At the HSE06 level, H interstitial in low-density amorphous InGaZnO4 (4.75 g/cm³) (remark: a learned potential made the glass; probably too shallow; only 16 of 32 sites gave a value; leaves out levels buried in the valence band) shows a site-to-site spread (SD) of the occupied H Kohn-Sham eigenvalue, charge state -1 of 0.13 eV.
According to optB88-vdW//rev-vdW-DF2, the reaction W((CH3)3CN)(N(CH3)2)2* → W((CH3)3CN)(N(CH3)2)* + N(CH3)2* on Si-terminated tetragonal WSi2(112) (remark: this method puts whole depositions too far uphill) has a ΔE of reaction with adsorbates at infinite separation of -0.61 eV.
At the r2SCAN level, boron at the coincidence-lattice interface between the (111) face of Rh and the (001) face of TiN (lowest-energy site, one solute atom per 1.00 nm², 16:11 surface unit cell match, twist angle 4.3°, TiN strain 2.4% and -0.8%) (remark: an idealized interface, with no sites tried inside the TiN) shows a distance between the boron solute and its closest nitrogen neighbor of 1.42 Å, a Bader charge of solute B of 0.84 e and a boron solute atomic volume from Voronoi analysis of 8.5 Å^3.
At the r2SCAN-D4//ωB97X-D3(BJ) level, gaseous SbO2 (name: antimony dioxide) (remark: not checked against measurements; a ground state's spin is unsure) shows a first adiabatic ionization energy of 10.03 eV.
At the HSE06-D3(BJ)//r2SCAN+rVV10 with a CCSD(T) cluster correction level, the reaction AsH3(g) → AsH2* + H* (dissociative adsorption; AsH2 goes to the Si atom and H to the Ge atom) at two bonded surface atoms (bare Si and bare Ge) on hydrogen-passivated silicon (110) surface outside the reaction site (1.25 nm² slab cell) (remark: not checked against measurements) shows a binding energy before reaction (negative if bound) of -0.83 eV and an energy of reaction, from isolated reactants to product of -2.22 eV.
At the rev-vdW-DF2 level, *CH3C(CH)O + *O → *CH3C(C)O + *OH on Mo(110) shows a C–H distance in the transition state, breaking bond of 1.54 Å, a H–O distance in the transition state, forming bond of 1.19 Å, an absolute value of the transition-state imaginary frequency, frozen slab of 1370 1/cm, a q_Bader(ads) at the TS of -2.19 e and an E_ZPE(TS) − E_ZPE(IS) of -0.11 eV.
At the LAK on r2SCAN geometries level, an In atom (bonded to 6 O; 3.99 Å from the defect) at an O vacancy (charge 0; the missing O was bonded to 1 In and 2 Ga; nearest metals Ga at 2.0 Å, In at 2.1 Å, Ga at 2.3 Å, In at 2.4 Å and In at 3.2 Å) in amorphous In-Ga oxide (In:Ga = 2:1) (remark: such values missed their lab check, which had only other elements; a learned potential made the glass) shows an indium-115 quadrupolar coupling C_Q of -129 MHz.
At the ωB97M-V//ωB97X-D3(BJ) level, gaseous Pt(acac) (name: (acetylacetonato)platinum) (remark: not checked against measurements) shows a vertical ionization potential of 7.48 eV, a first adiabatic ionization energy of 7.06 eV, a VEA of 0.72 eV, an adiabatic EA of 1.09 eV and a vertical detachment energy (VDE) of the anion of 1.41 eV.
According to r2SCAN+rVV10 on rescaled r2SCAN geometries, H trapped at a vacancy in Ti (space group P63/mmc) (H next to 5 Ti) has a vacancy trapping energy of interstitial hydrogen neglecting zero-point energy (positive when trapping is favorable) of 0.28 eV and an energy released when the vacancy captures an interstitial H atom (positive if exothermic, with r²SCAN zero-point correction) of 0.27 eV.
At the B2GP-PLYP-D3(BJ)//ωB97X-D3(BJ) level, the gas-phase dissociative ionization e⁻ + HfCl4(NCMe) → HfCl3(NCMe) + Cl⁺ + 2 e⁻ (NCMe: acetonitrile) (remark: not checked against measurements) shows a 0 K thermochemical threshold energy of 17.67 eV.
According to scalar-relativistic LDA, an isolated pair of neutral Zr and La atoms (lowest electronic state found, relative to the separate atoms) (remark: not checked against measurements) has an interatomic potential energy U(r) at r = 0.8 Å of 619.2 eV, an interatomic potential energy U(r) at r = 0.9 Å of 392.5 eV, an interatomic potential energy U(r) at r = 1 Å of 256.5 eV, an interatomic potential energy U(r) at r = 1.1 Å of 168.6 eV, an interatomic potential energy U(r) at r = 1.2 Å of 110.8 eV and an interatomic potential energy U(r) at r = 1.3 Å of 72.58 eV.
At the RPBE level, Hf on Ir's site in fcc Ir (space group Fm-3m) (remark: the same calculation in PBEsol missed its lab check) shows an elastic dipole P, with Pij = P δij (positive for expansion of the host) of 10.4 eV.
At the r2SCAN+rVV10 level, polar orthorhombic (Pca21) ZrO2 with Ca on 3.12% of the cation sites and compensating vacancies on 1.56% of the O sites (epitaxially strained to the (111) plane of the polar phase at -3% biaxial strain, in its own lowest-energy orientation, single Zr31CaO63 SQS) (remark: not checked against measurements) shows a total energy difference with respect to the Pca2_1 ferroelectric film of -0.5 meV per formula unit.
According to rev-vdW-DF2//r2SCAN+rVV10, the reaction C11H19O2* + H* → Hthd at a full inhibitor layer of 2,2,6,6-tetramethyl-3,5-heptanedione (enol) (bound by Hthd + NH2* → C11H19O2* + NH3; 1.7 per nm²) on a-Si3N4 with 4.3 NH2/nm² and 4.3 NH/nm² (lateral cell area: 1.16 nm²) (remark: r2SCAN+rVV10 missed its lab check on layers' densities and losses; its edge-sharing tetrahedra may be unusually reactive; one patch of a glass that a learned potential made; the slab has a lower form) has a reaction energy to the separated products of 3.60 eV.
At the r2SCAN level, Al0.67Sc0.33N:Zn (rock salt, 12.5 cation% Zn, 4.17% of N sites vacant for charge compensation) (fully relaxed, single Al26Sc16Zn6N46 SQS) (remark: the same calculation in r2SCAN+rVV10 missed its lab check) shows a relative energy with respect to the wurtzite phase of 116.8 meV per formula unit.
According to ωB97X-D3(BJ), the transition state of the gas-phase ligand exchange MoCl5 + BH3 → MoHCl4 + BH2Cl (doublet path, step 2 of 2) has an imaginary frequency magnitude of 144 1/cm, a Hirshfeld fragment charge (first reactant) of -0.04 e and a summed atomic spin populations Σρ_spin of the reactant 1 fragment of 1.02.